Formula	Symmetry	Functional	Average electron effective mass [mₑ]
C₁₀H₁₀O₄Se₂	No. 2	HSE06+D3	1.58